First-principles data

Formula  Symmetry  Case  Method  Remark  Result
hydroxylated α-Al2O3(0001) (15.3 bridging OH/nm²)  -  band of the bend of OH bonded to two Al and Mo (mixed with the bend of OH bonded to two Al; the 4th highest in wavenumber of 4 such; one mode per cell) at the reacting site after the step O-H* + MoOCl4 → O-MoOCl3* + HCl, computational cell 1.4 nm² in area  r2SCAN+rVV10  not checked against measurements; the product may have lower forms; less sure, as it couples to atoms that were held  infrared intensity I_⊥ (per cell, field perpendicular to the surface plane) 46 km/mol
NH2/NH-terminated β-Si3N4(0001) (6.0 NH2 nm⁻², 6.0 NH nm⁻²)  -  cell's unreacted N-H bonds (22, held in place) around the step N-H* + SiH3(NiPr2) → N-SiH3* + HNiPr2, computational cell 1.5 nm² in area  PBEsol Born charges  not checked against measurements; the product may have lower forms; rough, from few k-points  total IR absorption intensity of these bonds' stretches in the step's product state (E-field along the surface normal) 210 km/mol
NaCl-type MgO with 2 Be substituted for Mg per 16 formula units  -  one quasi-random cell, (001) film at 0% biaxial strain, space group Cm, pseudocubic axes a ≤ b  r2SCAN+rVV10  not checked against measurements; includes local shifts around the defects  mean Mg polar displacement ⟨u_a⟩ 0.026 Å; b component of the average Mg polar displacement 0.011 Å; mean polar off-centring of magnesium along the c axis 0.026 Å; ionic contribution to the polarization based on formal charges 19.7 μC/cm2
4H-SiC  P63mc  interstitial Ni, 4H polytype, charge +1, spin 1/2, about Cs symmetry, nucleus: Si with 4 C at 1.85 to 2.06 Å and 1 Ni at 2.22 Å, 2.22 Å from the atom with the most spin, mean of 2 alike  DD-PBE0 on HSE06 geometries  -  site spin magnetisation (Voronoi-cell integration) 0.004 electrons
a vacancy of Te in free-standing monolayer 2H-WTe2  -  -  r2SCAN+rVV10  not checked against measurements  ΔH_f (neutral, Δμ_Te = 0, bulk Te reference) 2.50 eV
interstitial F segregated to the tetragonal WSi2(110)/TiN(111) interface with Ti termination of the TiN  -  0.71 nm² of interface per solute atom, surface cell ratio 4:9, relative rotation 0.2°, residual TiN strain 1.2% / 0.4%  r2SCAN  this method missed its lab check; an idealized interface, with no sites tried inside the TiN; the conductor would break within itself first  change in ideal work of separation per segregant atom, Rice-Wang thermodynamic model, segregant on the TiN fracture surface (negative if embrittling) -3.89 eV; solute-induced change in the work of separation per unit area, with the solute left on the TiN fracture surface -0.88 J/m²
gas-phase dissociative electron attachment e⁻ + CoCl2(NCMe) → CoCl(NCMe)⁻ (rearranged) + Cl  -  NCMe: acetonitrile  r2SCAN-D4//ωB97X-D3(BJ)  not checked against measurements; a ground state's spin is unsure  minimum energy thermochemically required for the reaction at 0 K 2.41 eV
H at the Σ9 (114)[1-10] symmetric tilt grain boundary in bcc Mo  -  most stable site, one solute atom per 0.84 nm²  r2SCAN  -  shortest H–Mo interatomic distance involving the solute 2.05 Å; Bader charge of the H solute -0.45 e; Voronoi cell volume of the H solute 10.2 Å^3